Computed values

Crystal, Space group, System, Theory, Remark, Conduction-band effective mass [mₑ]
orthorhombic C1 Cl3 F1, Pnma, at 6 GPa, rVV10, doubtful, 2.62
orthorhombic hafnium silicate (HfSiO₄), Cmmm, +2.4% biaxial strain in the (010) plane, HSE06, -, 0.48
rhombohedral Ge1 O10 Sn1 Zr3, R3m, -, PBEsol, -, 0.81
C8H9NOS, P-1, at 3 GPa, HSE06+D3, doubtful, 3.58
orthorhombic Se1 Te7 Zn8, Pmm2, -, PBEsol, -, 0.09
cubic Cs2 F6 Li1 N1, Fm3̄m, at 9 GPa, EV93, -, 1.93
monoclinic tristrontium tungstate (Sr₃WO₆), C2/m, "+2% biaxial strain in the (010) plane, other dimensions held", MS2, -, 0.97
rhombohedral Br1 F2 Na1, R3̄m, at 15 GPa, PBEsol, -, 0.71
cubic F1 K3 S1, Pm3̄m, -, WC, -, 0.33
Si2H7NS, Cc, +1.5% biaxial strain in the (001) plane, LDA, -, 0.64
monoclinic Ga1 N6 Sc4 Y1, P2/m, "+4.5% uniaxial strain along [100], other dimensions held", PBEsol, doubtful: the gap is so narrow that the bands may be inverted, 0.20
trigonal Li2 Se1 Ta2 Te3, P3m1, at 4 GPa, r2SCAN, -, 0.44
tetragonal C2 Si1 Ti1, P4̄m2, -, HISS, -, 0.53
CdP2, Pna21, at 3 GPa, GLLB-SC, -, 0.52
tetragonal Ba2 Se3 Sr2 Te1, I4/mmm, at 8 GPa, LDA, -, 0.31
monoclinic Al1 Ga4 In3 N8, Pm, -, LDA, -, 0.12
orthorhombic Be1 Cd4 Se3 Te2, Imm2, on the lattice of BeZn4Se3Te2, PBEsol, -, 0.13
monoclinic C₅H₅NO₃S, P2₁/c, at 6 GPa, rVV10, -, 1.66
monoclinic Cs1 Se2 Ti1, C2/c, -1% biaxial strain in the (100) plane, PBEsol, doubtful: the gap is so narrow that the bands may be inverted, 2.01
triclinic Ba2 Cd2 Cu2 Te5, P1, at 1 GPa, PBEsol, -, 0.34
triclinic C₁₄H₁₄N₄O₄, P1̄, at 2 GPa, LDA, doubtful, 2.75
cubic aluminum nitride (AlN), Fm3̄m, -1.5% uniaxial strain along [001], MN12-L, -, 0.35
Ag2MgSiS4, Pmn21, -, r2SCAN, -, 0.25
KMgBiCl6, P312, at 3 GPa, PBEsol, doubtful, 1.09
CsSrCO3F, P-6m2, -, r2SCAN, -, 0.53
LaBi2O4Cl, P4/mmm, -, HSE06, -, 0.30
Ta2Pt2AlIn, P-4m2, -, r2SCAN+rVV10, -, 0.23
rhombohedral Al1 Hf1 Mg1 O6 Sc1, R3, -, EV93, -, 2.35
trigonal Ba3 Ge2 O6 Sr1, P3̄m1, +2% biaxial strain in the (10-10) plane, HSE06, doubtful, 0.91
YTaO4, Cmc21, -, BEEF-vdW, -, 1.66
monoclinic Al4 As1 P1 Sb2, Cm, +1.5% uniaxial strain along [001], HSE06, doubtful, 0.33
C14H14I6Sn, Cc, at 3 GPa, SG4, doubtful: the gap is so narrow that the bands may be inverted, 0.25